According to PBEsol on HSE06 geometries, a vacancy in diamond-cubic germanium (space group Fd-3m) (at the measured lattice, charge -3, spin 1/2, about C1 symmetry, nucleus: Ge with 4 Ge at 2.46 to 2.51 Å, 5.68 Å from the atom with the most spin) (remark: probably depends on the cell's size; sensitive to the k-mesh; the isotropic part lacks core polarization) has an isotropic ⁷³Ge hyperfine constant of -4.22 MHz and a ⁷³Ge axial hyperfine parameter b (defined by A∥ = a + 2b) of -1.04 MHz.
At the HSE06 hybrid DFT level, the H interstitial in zinc-blende Si0.5Ge0.5 (an ordered alloy, charge 0, spin 1/2, about C3v symmetry, nucleus: Ge with 4 Si at 2.41 to 2.75 Å, with the most spin) (remark: this charge is never the stable one; probably depends on the cell's size; sensitive to the k-mesh; the isotropic part lacks core polarization) shows an isotropic ⁷³Ge hyperfine constant of -66.7 MHz and a ⁷³Ge axial hyperfine parameter b (defined by A∥ = a + 2b) of -11.8 MHz.
According to HSE06 hybrid DFT, a vacancy of Ge in alpha-quartz GeO2 (space group P3121) (charge -1, spin 1/2, about C1 symmetry, nucleus: Ge with 4 O at 1.73 to 1.74 Å, 4.42 Å from the atom with the most spin) (remark: this charge is never the stable one; the isotropic part lacks core polarization) has an isotropic ⁷³Ge hyperfine constant of 0.85 MHz and a ⁷³Ge axial hyperfine parameter b (defined by A∥ = a + 2b) of 0.03 MHz.
At the HSE06 hybrid DFT level, a complex of a substitutional Ge impurity at the Si site and a substitutional C impurity at the Si site in α-quartz silica (charge +1, spin 1/2, about C1 symmetry, nucleus: Ge with 4 O at 1.71 to 1.82 Å, part of the defect, 4.14 Å from the atom with the most spin) (remark: the isotropic part lacks core polarization) shows an isotropic ⁷³Ge hyperfine constant of 0.09 MHz and a ⁷³Ge axial hyperfine parameter b (defined by A∥ = a + 2b) of -0.04 MHz.